AlN (P63mc), ordered alloy with Cd on 1 of 8 Al sites, wurtzite structure, neutral Al7CdN8 cell of symmetry P3m1, in tension along [0001], other stresses relaxed
functional: GGA-PBEsol
Cauchy stress at 13.8% tensile strain: 33.4 GPa
Cauchy stress at 14.4% tensile strain: 33.5 GPa

GaAs (F-43m, #216), ordered alloy with Sc substituting for 1 of 8 Ga atoms, electrically neutral F-43m cell of Ga7ScAs8, tensile test along [111], fully relaxed apart from the imposed strain
functional: r²SCAN
Cauchy stress at 1% tensile strain: 1.08 GPa
Cauchy stress at 2.5% tensile strain: 2.67 GPa
Cauchy stress at 5% tensile strain: 5.18 GPa
Cauchy stress at 7.5% tensile strain: 7.43 GPa
Cauchy stress at 10% tensile strain: 9.26 GPa
Cauchy stress at 12.5% tensile strain: 10.5 GPa

NiAl (Pm-3m), under a constant hydrostatic pressure of 4 GPa, in tension along [100], other stresses relaxed, stress and strain counted from the hydrostatic state
functional: r²SCAN
remark: past the first instability in r2SCAN
Cauchy stress at 55% tensile strain: 47.8 GPa
Cauchy stress at 57.5% tensile strain: 48.6 GPa
Cauchy stress at 60% tensile strain: 49.1 GPa
Cauchy stress at 62.5% tensile strain: 49.2 GPa
Cauchy stress at 65% tensile strain: 48.9 GPa
Cauchy stress at 67.5% tensile strain: 48.4 GPa

PtAl2 (Fm-3m, #225), C1 (fluorite) structure, fully relaxed tensile deformation in the [100] direction
functional: GGA-PBEsol
Cauchy stress at 1% tensile strain: 0.92 GPa
Cauchy stress at 2.5% tensile strain: 2.20 GPa
Cauchy stress at 5% tensile strain: 4.22 GPa
Cauchy stress at 7.5% tensile strain: 6.08 GPa